- o-HfO₂ (Pca2₁), O-site F next to Hf-site Ti, charge 0, spin 1/2, on the O site with 3 Hf at a mean 2.10 Å, about C1 symmetry, nucleus: Ti with 6 O at 2.04 to 2.39 Å and 1 F at 2.15 Å, part of the defect and with the most spin: r2SCAN on HSE06 geometries (remark: the electron may be partly the host's own) site spin magnetisation (Voronoi-cell integration) 0.898 electrons
- 4H-SiC (P63mc), F on C's site next to P on C's site, 4H polytype, charge +1, spin 1/2, on the quasi-cubic site of C and the quasi-cubic site of C, about C1 symmetry, nucleus: P with 4 Si at 2.16 to 2.24 Å, part of the defect, 3.54 Å from the atom with the most spin: PBEsol on HSE06 geometries site spin magnetisation (Voronoi-cell integration) 0.022 electrons
- monoclinic ZrO₂ (P2₁/c), Zr-site La next to Zr-site Ta, charge +1, spin 1/2, about C1 symmetry, nucleus: Ta with 7 O at 1.90 to 2.33 Å, part of the defect, 2.12 Å from the atom with the most spin: HSE06 (remark: a lower, rearranged state exists) site spin magnetisation (Voronoi-cell integration) -0.021 electrons, atomic s spin population ρs (PAW sphere) -0.018 electrons, d-orbital spin population in the atom's PAW sphere -0.022 electrons, f-orbital spin population in the atom's PAW sphere 0.001 electrons
- HfSiO4 (I41/amd), Al on Si's site next to Si on Hf's site, charge 0, spin 1/2, about C1 symmetry, nucleus: Hf with 8 O at 2.10 to 2.43 Å, 3.54 Å from the atom with the most spin: DD-PBE0 on HSE06 geometries (remark: a lower, rearranged state exists) site spin magnetisation (Voronoi-cell integration) -0.003 electrons
- c-Si, Ga on a lattice site next to an interstitial Cr atom, charge +1, spin 2, about Cs symmetry, nucleus: Cr with 1 Ga at 2.46 Å and 9 Si at 2.52 to 2.82 Å, part of the defect and with the most spin: r2SCAN on HSE06 geometries site spin magnetisation (Voronoi-cell integration) 3.527 electrons
- HfZrO4 (Pc), Al on Hf's site next to Al on Zr's site, polar orthorhombic phase, Hf and Zr in alternate (001) planes, charge -1, spin 1/2, about C1 symmetry, nucleus: Hf with 7 O at 2.00 to 2.42 Å, 2.42 Å from the atom with the most spin: r2SCAN on HSE06 geometries (remark: this charge is never the stable one) site spin magnetisation (Voronoi-cell integration) -0.008 electrons
- β-Si₃N₄, Si-site Ir, charge -2, spin 1/2, about C1 symmetry, nucleus: Si with 4 N at 1.66 to 1.78 Å, 2.78 Å from the atom with the most spin: r2SCAN on HSE06 geometries (remark: the ground state is unsure) site spin magnetisation (Voronoi-cell integration) 0.033 electrons
- β-Ga₂O₃, Ga-site Be next to Ga-site Be, charge -1, spin 1/2, on the Ga site with 4 O at a mean 1.84 Å and the Ga site with 4 O at a mean 1.84 Å, about Cs symmetry, nucleus: Ga with 6 O at 1.92 to 2.12 Å, 2.12 Å from the atom with the most spin: r2SCAN on HSE06 geometries site spin magnetisation (Voronoi-cell integration) -0.007 electrons
- alpha-Al₂O₃ (R-3c), Al-site La next to an O interstitial, charge +1, spin 1/2, about C1 symmetry, nucleus: La with 11 O at 2.12 to 3.04 Å, part of the defect, 2.56 Å from the atom with the most spin: r2SCAN on HSE06 geometries site spin magnetisation (Voronoi-cell integration) -0.003 electrons
- 2H-AlN, Al-site B next to Al-site Hf, charge 0, spin 1/2, about C1 symmetry, nucleus: Al with 4 N at 1.88 to 1.95 Å, 2.87 Å from the atom with the most spin: PBEsol on HSE06 geometries site spin magnetisation (Voronoi-cell integration) 0.090 electrons
- Ge-I, Ag on a lattice site, at the measured lattice, charge -2, spin 1/2, about Cs symmetry, nucleus: Ge with 4 Ge at 2.44 to 2.46 Å, 2.44 Å from the atom with the most spin, mean of 2 alike: r2SCAN on HSE06 geometries (remark: probably depends on the cell's size; sensitive to the k-mesh) site spin magnetisation (Voronoi-cell integration) 0.028 electrons
- zinc blende GaAs, Ga on the As site next to Ga-site Zn, charge 0, spin 1/2, about Cs symmetry, nucleus: As with 4 Ga at 2.45 to 2.46 Å, 4.02 Å from the atom with the most spin, mean of 2 alike: PBEsol on HSE06 geometries (remark: probably depends on the cell's size) site spin magnetisation (Voronoi-cell integration) 0.054 electrons